First-principles data

At the r2SCAN+U level, CeInSn2Br8 [P2/m] shows a magnitude of m_s(Ce) with SOC of 1.00 μB and a net spin moment with SOC of 0.99 μB per formula unit.